Computed values

## Pt₃Al₇ [No. 229]
LDA results
cell volume per atom: 16.4 Å³/atom